DFT results

[DFT-r2SCAN] Ba6Au3In (P21/m): bulk modulus B0 = 20 GPa